First-principles data

Q: What does r2SCAN+rVV10 give for ordered Mg<sub>0.2</sub>Zn<sub>0.8</sub>O (space group I4/m)?
A: The formation energy is -1.9 eV per atom.

Q: What does r2SCAN+rVV10 give for BiCaLi (space group Pnma)?
A: The formation energy is -1.0 eV per atom.

Q: What does r2SCAN give for MnFe53 (space group R32)?
A: The formation energy is 0.1 eV per atom.

Q: What does r2SCANh give for VHf<sub>7</sub>Zn<sub>16</sub>O<sub>32</sub> (space group C2/m)?
A: The formation energy is -2.5 eV per atom.

Task: estimate the r2SCAN result for Sr<sub>3</sub>Ge<sub>2</sub>As<sub>4</sub> (space group C2/c).
Answer: formation energy -1.0 eV per atom

Q: What does r2SCAN+rVV10 give for Ga<sub>5</sub>Sb<sub>3</sub>Te<sub>3</sub> (space group Pmm2)?
A: The formation energy is -0.3 eV per atom.

As measured, CrN (Fm-3m) has a formation enthalpy of -28.3 kcal/mol (298 K).
Task: estimate the r2SCAN+rVV10 result for rock-salt CrN (space group Fm-3m).
Answer: formation energy -0.9 eV per atom

Q: What does r2SCAN+rVV10 give for InSbTe<sub>3</sub> (space group Pnma)?
A: The formation energy is -0.2 eV per atom.